DFT results

HfIrCoAl (space group F-43m), (110) surface, 6.5 Å film by r2SCAN → density of states within about 0.2 eV of the Fermi level 0.501 states/eV per atom, spin polarisation near the Fermi level -11.00 %, largest spin moment on one atom 1.372 μB
Ce1 Co1 Ge3, slab model of the (100) surface, slab thickness of about 11 Å by SOGGA → density of states within about 0.2 eV of the Fermi level 1.439 states/eV per atom